Simulation summary

tetragonal Sn2ZrPbO6 (space group P4mm), at p = 2.5 GPa by HSE06 (remark: doubtful) -> orientationally averaged effective hole mass (harmonic average) 0.709 m_0